Simulation summary

compound & symmetry & system & functional & surface formation energy [J/m2] \\
\hline
copper aluminum diselenide (CuAlSe$_2$) & R3m & (11$\bar{2}$0) slab, film thickness 7.9 Å & MACE-MPA-0 (machine-learned potential) & 0.2 \\